Simulation summary

r2SCAN+rVV10 run on (110) CaMgS4Sn surface (P4_122, No. 91) finished: ionization potential = 5.97 eV
r²SCAN run on AlSF (P42/mmc), (101) surface finished: ionization potential = 7.26 eV
r2SCAN+U run on (011) Ni11O13Zn2 surface (Immm, No. 71) finished: ionization potential = 4.62 eV
r2SCAN+rVV10 run on (100) Mg2STe surface (Pna2_1, No. 33) finished: ionization potential = 6.16 eV
r2SCAN+U run on (001) MoO3-II surface finished: ionization potential = 8.85 eV [expt.: MoO3 (Pnma): ionisation energy = 9.5 eV]
r²SCAN run on (11-1) Ba3GaN3 surface (C2/m, No. 12) finished: ionization potential = 1.55 eV
r²SCAN run on (130) CaLu2O4 surface (Cmcm, No. 63) finished: ionization potential = 4.33 eV
r2SCAN+rVV10 run on (110) PtRb2Se2 surface (Immm, No. 71) finished: ionization potential = 2.98 eV
r²SCAN run on (001) NbO4V surface (Pbcn, No. 60) finished: ionization potential = 5.38 eV
r²SCAN run on LiBO2 (I-42d), (110) surface finished: ionization potential = 6.79 eV
r²SCAN run on (310) O6SbSr2V surface (Pna2_1, No. 33) finished: ionization potential = 4.30 eV
r²SCAN run on ZnGa2SnN4 (I-42m), (102) surface finished: ionization potential = 5.29 eV
r²SCAN run on (110) monoclinic BLaO3 surface finished: ionization potential = 6.07 eV
r²SCAN run on (001) CeN4Zr2 surface (Pnma, No. 62) finished: ionization potential = 4.35 eV
r²SCAN run on Sr2SnO4 (Cmce), (010) surface finished: ionization potential = 4.32 eV
r2SCAN+rVV10 run on (001) AcBrO surface (P4/nmm, No. 129) finished: ionization potential = 7.16 eV